First-principles data

1. β-Si₃N₄(0001) with 6.0 × 10¹⁴ OH/cm² and 6.0 × 10¹⁴ NH/cm², etch step (*N)2(*NH)Si(OH) + HCl(g) → (*N)(*NH)SiCl(OH) + *NH (HCl breaking the Si-N back bond (to *N)), 1.50 nm² cell: r2SCAN+rVV10 (remark: this method missed its lab check on barriers; the surface is metastable, as it has a lower form) activation barrier (from the adsorbed state) 3.00 eV, transition-state energy (relative to the separated reactants) 2.64 eV, reverse barrier (from an intermediate) 2.53 eV
2. amorphous Al₂O₃ film surface with an areal OH density of 7.2/nm², reaction C4H12NSi* + H2O → C4H13NOSi + H* at a full inhibitor layer of bis(dimethylamino)dimethylsilane (bound by SiMe2(NMe2)2 + H* → SiC4H12N* + C2H7N; 1.8 per nm²), 1.11 nm² cell: HSE06-D3(BJ)//r2SCAN+rVV10 (remark: r2SCAN+rVV10 missed its lab check on layers' densities and losses; a higher saddle may lie on the way; one patch of a glass that a learned potential made; the slab has a lower form) activation barrier (from the adsorbed state) 1.95 eV, transition-state energy (relative to the separated reactants) 1.22 eV
3. bare ruthenium(0001), reaction C2H5S* → C2H4 + SH* at a full inhibitor layer of ethanethiol (bound by EtSH → C2H5S* + ½ H2; 6.3 per nm²), 1.57 nm² cell: rev-vdW-DF2//r2SCAN+rVV10 (remark: r2SCAN+rVV10 missed its lab check on layers' densities and losses; a higher saddle may lie on the way; the path was followed in a higher electronic state; the saddle covers only part of the step) activation barrier 1.58 eV
4. otherwise H-passivated Si(001)-2×1 surface with non-rebonded SB steps, reaction SiH3CH3(g) → SiH2CH3* + H* (dissociative adsorption) at two neighbouring atoms of a step's edge (bare Si and bare Si), 4.73 nm² cell: HSE06-D3(BJ)//r2SCAN+rVV10 (remark: r2SCAN+rVV10 missed its lab check on barriers; a spin crossing wasn't calculated) activation barrier (from the adsorbed state) 0.18 eV, transition-state energy (relative to the separated reactants) -0.27 eV, reverse barrier 2.29 eV, overall barrier (largest rise from any state to a later one) 0.18 eV
5. Si₀.₅Ge₀.₅(100)-(2×1) with one Cl per dimer atom, etch step H(g) → H (on its neighbour Si), with the surface's Ge-Si parted (the first reaction of H• near the Ge-Si dimer bond of (*Si)2(*SiCl)GeCl), at a site where one Si atom starts bonded to Cl at 2.04, Ge at 2.38, Ge at 2.39, Ge at 2.46 Å, 1.22 nm² cell: r2SCAN+rVV10 (remark: this method missed its lab check on barriers; another bond may react more easily; no saddle was found; one random arrangement of the alloy; semilocal DFT tends to lower or remove radicals' barriers) activation barrier (from the start of the path) 0.00 eV
6. 4H-SiC(0001) with bilayer-height steps and H termination away from the reaction site, reaction H2(g) + Cl* → H* + HCl(g) (exchange with a surface group; the two bonds swap partners) at a surface C atom at a step's edge, a neighbouring C bears H, 2.62 nm² cell: r2SCAN+rVV10 (remark: not checked against measurements; other bonds change too) activation barrier (from the adsorbed state) 2.53 eV, transition-state energy (relative to the separated reactants) 2.48 eV, reverse barrier (from the adsorbed products) 3.88 eV
7. low-cristobalite SiO₂(101) carrying 4.9 single silanol (≡Si–OH) sites per nm², etch step (*O)Si(CH3)3 + HF(g) + NH3(g) → *OH + NH3(g) + SiF(CH3)3(g) (HF breaking the last Si-O back bond, with NH3 as the proton's relay), 1.63 nm² cell: RPBE//r2SCAN+rVV10 (remark: r2SCAN+rVV10 missed its lab check on barriers; a higher saddle may lie on the way; a lower path may exist; other bonds change too; the saddle covers only a later part of the step) activation barrier (from the adsorbed state) 1.50 eV, transition-state energy (relative to the separated reactants) 0.65 eV, overall barrier (largest rise from any state to a later one, desorption included) 1.50 eV
8. otherwise clean GaN(10-10), reaction Cl* + H* → HCl(g) (recombinative desorption) at two bonded surface atoms (Ga-Cl and N-H), 1.32 nm² cell: rev-vdW-DF2//r2SCAN+rVV10 (remark: r2SCAN+rVV10 missed its lab check on barriers; no saddle was found) activation barrier 2.89 eV
9. adsorbate-free Pt(111), reaction HfCl4 → HfCl3* + Cl* (dissociative adsorption), 1.07 nm² cell: rev-vdW-DF2//r2SCAN+rVV10 (remark: r2SCAN+rVV10 missed its lab check on barriers; its electronic state is in doubt) activation barrier (from the adsorbed state) 0.33 eV, transition-state energy (relative to the separated reactants) -1.20 eV, reverse barrier 0.25 eV, overall barrier (largest rise from any state to a later one) 0.33 eV
10. clean TiN(100), reaction Ru(tmm)(CO)3 → Ru(tmm)(CO)2* + CO* (Ru(tmm)(CO)3 = tricarbonyl(trimethylenemethane)ruthenium) at a full inhibitor layer of 3-hexyne (bound by hexyne → C6H9* + ½ H2; 2.8 per nm²), 1.78 nm² cell: optB88-vdW//r2SCAN+rVV10 (remark: not checked against measurements; from a constrained structure, not a true saddle; its electronic state is in doubt) activation barrier (from the adsorbed state) 1.75 eV
11. Ge(100)-(2×1), with one OH and one H on each dimer, and every OH on the same side of the row, reaction O-H* + Hf(NEtMe)4 → O-Hf(NEtMe)3* + HNEtMe (first ligand exchange), 1.28 nm² cell: r2SCAN+rVV10 (remark: this method missed its lab check on barriers; no saddle was found; the barrier from the intact adsorbed state is unknown) activation barrier (from the start of the path) 0.00 eV, overall barrier (largest rise from any state to a later one, desorption included) 0.70 eV
12. aminated monoclinic HfO2(001), with 3.8 bridging NH2 and 3.8 bridging OH per nm², reaction SiMe3(NMe2) → SiMe3* + NMe2* (SiMe3(NMe2) = (dimethylamino)trimethylsilane), 1.06 nm² cell: rev-vdW-DF2//r2SCAN+rVV10 (remark: r2SCAN+rVV10 missed its lab check on barriers; the slab has a lower form) activation barrier (from the adsorbed state) 1.10 eV, transition-state energy (relative to the separated reactants) 0.49 eV